Computed values

We ran HSE06 on SiGe (P21/m) and found that its minimum pair distance r<sub>min</sub> (H atoms omitted) is 2.367 Å.
When SnSi2Ge3 (C2/m) is calculated with r2SCAN, the minimum pair distance r<sub>min</sub> (H atoms omitted) is 2.356 Å.
When Si<sub>3</sub>Ge<sub>2</sub>Sn (Cm) is calculated with HSE06, the minimum pair distance r<sub>min</sub> (H atoms omitted) is 2.354 Å.
When Sn<sub>3</sub>GeSi<sub>2</sub> (Cm) is calculated with r2SCAN, the minimum pair distance r<sub>min</sub> (H atoms omitted) is 2.409 Å.